{"compound": "monoclinic Cd6Si2As5I5", "space_group": "No. 5", "system": "Si-site Sb (Sb_Si)", "method": "the study of a defect in HSE06 (with r²SCAN+rVV10's lattice and size correction)", "ionisation energy of the Sb donor (E_CBM − ED) from HSE06 [eV]": 0.46, "defect acceptor charge transition level (CTL) relative to EV from the HSE06 hybrid functional [eV]": 1.68, "deepest defect transition level measured from the nearer of the VBM and CBM (HSE06) [eV]": 0.46}